* rhombohedral yttrium oxyfluoride, nickel on the yttrium site (Ni_Y): r²SCAN Ni site-projected magnetic moment inside the PAW augmentation sphere, defect charge 0 1.92 μ_B, Ni site-projected magnetic moment inside the PAW augmentation sphere, defect charge -1 1.68 μ_B, Ni site-projected magnetic moment inside the PAW augmentation sphere, defect charge -2 0.96 μ_B